Compound	Space group	System	Method	Remark	Magnetic moment [μB/atom]	expt.
calcite-type manganous carbonate	-	ε_[112̄0] = +1%, uniaxial	DFT (PBEsol)	-	0.0	-
Cr₂S₃O₉	P6₃/m, No. 176	-	PBE+U	-	0.0	-
Mn₃WO₈	C2/m, No. 12	-	DFT (PBE)	-	0.4	-
Co₃Fe₅	Cmmm, No. 65	ε_biax = +0.75% in the (001) plane	DFT (PBE)	-	2.3	-
B2 MnZn	Pm-3m	+1.6% biaxial strain in the (001) plane, other dimensions held	DFT (PBE)	-	0.0	-
chromium disulfide	Fd3̄m, No. 227	ε_biax = +1.5% in the (001) plane	DFT (PBEsol)	-	0.7	-
Ni₂PdCo	Pmm2, No. 25	ε_biax = +2.4% in the (010) plane	DFT (PBEsol)	-	0.9	-
Fe₃CrO₆	R3, No. 146	-	DFT (PBEsol)	-	0.2	-
Al₄FeHgSe₈	F4̄3m, No. 216	ε_biax = +0.75% in the (001) plane	DFT (PBEsol)	-	0.3	-
FeZn₂Si	Fm3̄m, No. 225	12 GPa	DFT (r2SCAN)	-	0.5	-
vanadium(IV) selenide	P3̄m1, No. 164	strained +6.75% in shear between [112̄0] and [11̄00]	DFT (PBE)	-	0.0	-
Co₅RuTaCu	Pmm2, No. 25	same cell size and shape as TiTaRuCo₅	DFT (PBEsol)	-	0.8	-
PbZnMn₆C₂	P4/mmm, No. 123	same cell size and shape as Mn₆ZnGaC₂	DFT (PBE)	-	0.8	-
MnCoO2	I41/amd	-	AM05	-	1.7	-
Re₂Se₃Te	P3m1, No. 156	-	PBE+D3(BJ)	-	0.0	-
Co₆MoW	P6̄m2, No. 187	-	DFT (LDA)	-	0.1	-
CrZrCN	R3m, No. 160	5 GPa	DFT (PBE)	-	0.6	-
MnCs₂Te₂	Ibam, No. 72	ε_[010] = -1.5%, uniaxial	DFT (PBEsol)	-	1.0	-
FeNi	Pm3̄m, No. 221	-	DFT (LDA)	-	1.7	Fe0.5Ni0.5 (alloy, Fm-3m): saturation moment per atom = 1.56 μB (single crystal, 300 K, disordered, volume magnetization)
CoFeB	Cm, No. 8	-	DFT (PBE)	-	1.0	-
RbK2Mn2F7	I4/mmm	+1.5% biaxial strain in the (001) plane, other dimensions held	DFT (PBE)	not the ground state	0.8	-
Al₂PtCo	P4/mmm, No. 123	6 GPa	TPSS	-	0.2	-
CoCu2Sn	P4/mmm	-	DFT (PBEsol)	-	0.0	-
CdHgMn₂	Fm3̄m, No. 225	-	DFT (PBEsol)	-	0.0	-
MnPtCo₂	Pmmm, No. 47	-	LAK	not the ground state	1.9	-
L12 MnPd₃	Pm3̄m, No. 221	-	WC	-	1.1	-
Pt5Co4Pd	P4/m	-	DFT (LDA)	-	0.9	-
Cu3V2O8	P-1	-	DFT (r2SCAN)	-	0.0	-
CrMoO₄	Cmm2, No. 35	ε_[100] = +1%, uniaxial	DFT (PBE)	-	0.0	-
vanadium trichloride	R3̄, No. 148	2 GPa	DFT (LDA)	-	0.5	-
MgMnTe2	P-3m1	-	PBE+U	not the ground state	1.2	-
Co₅Ir₃Si₈	Cm, No. 8	-	DFT (PBE)	-	0.0	-